With r2SCAN + T-matrix and Boltzmann transport, we obtain for the point defect Bi_Ga in cubic gallium(III) arsenide (electrically neutral, 1x10^20 defects/cc) (remark: this method missed its lab check) a thermal conductivity (lattice part, 200 K) of 24.8 W/mK, a thermal conductivity (lattice part, 400 K) of 15.0 W/mK and a thermal conductivity (lattice part, 600 K) of 10.8 W/mK.